Simulation summary

According to GGA-PBEsol, orthorhombic MnFe4Pt3Ni4 (Pmmm) has a lowest optical phonon frequency at Γ (imaginary shown as negative) of 81.20 cm-1. At the MACE-MPA-0 (machine-learned potential) level, monoclinic ScW5 (C2/m) shows a lowest optical phonon frequency at Γ (imaginary shown as negative) of 120.4 cm-1. According to SevenNet-0 (machine-learned potential), tetragonal LuBiK2F8 (P4/mmm) has a lowest optical phonon frequency at Γ (imaginary shown as negative) of 24.63 cm-1. According to SevenNet-0 (machine-learned potential), orthorhombic Co2Ir2NiAg (Amm2) has a lowest optical phonon frequency at Γ (imaginary shown as negative) of 80.18 cm-1.